DFT results

Crystal, Symmetry, System, Theory, Density of states within about 0.4 eV of the Fermi energy [states/eV per atom]
MgZrAl intermetallic, #189, "Cd at the Al position (next to 2 Al, 3 Mg and 6 Zr), sublattice concentration 1/9", GAM, 0.557
Ba3Nb4O12 (barium niobium oxide), #229, "neutral antisite Ba on the Nb sublattice, cell size N_atoms = 38", r2SCAN-L, 0.082
NbWGeSi3, #99, "neutral W vacancy, cell size N_atoms = 24", HISS, 0.232
Ti3Te2 (titanium telluride), #139, "neutral Ti vacancy (10-fold site), cell size N_atoms = 45", HSE06+D3(BJ), 0.499